HfO₂ (Pca2₁), hydrogen interstitial migration, path: the lowest for long-range travel along one line, charge +1
functional: DD-r2SCAN
remark: not checked against measurements
migration energy: 0.87 eV